{"compound": "pristine AlN (10-10) facet", "system": "surface Al atom (bonded to 3 N, and to C of the adsorbate; level with the adsorbate-free surface's top heavy atom) beside reacted AlEt3 (split into C4H10Al (on Al and N) and C2H5 (on Al)), 1.08 nm⁻² coverage", "method": "PBEsol ΔSCF on r2SCAN+rVV10 geometries", "remark": "its lab check passed, but had no case like this; its calibration, in a metal, may not carry over; other products may be lower", "core-level Al 2p3/2 binding energy (from the vacuum level of the adsorbate-free surface, calibrated to one measured line) [eV]": 78.31}